Li4Mn3AlO8 (C2) | r2SCAN | maximum atom-resolved spin moment 3.730 Bohr magnetons
Ag5InSn2 (Pmm2), at 1 GPa | SCAN | V/N 19.4 Å3/atom
ZnCdW2O6 (R32), under biaxial strain of -3% in the (0001) plane | PBEsol | out-of-plane strain normal to (0001) 6.939 %
cesium hexafluoroniobate (CsNbF6) (R-3), ε_[0001] = -1%, uniaxial | GW (G0W0@PBE) | computed minimum direct band gap 9.684 eV
Ta5MoN6 (Pmm2) | r2SCAN | density of states within about 0.4 eV of the Fermi energy 0.176 states/eV per atom
BaPbSn2O6 (Amm2), under biaxial strain of +1% in the (001) plane | PBE+D3(BJ) (remark: doubtful) | direction-averaged hole mass mh (harmonic mean) 1.463 m_e
ScAl2N3 (P63mc) | r2SCAN | computed electronic band gap 3.60 eV
ordered GaTe0.5Se0.5 (P-6m2) | GLLB-SC | direction-averaged hole mass mh (harmonic mean) 0.136 m_e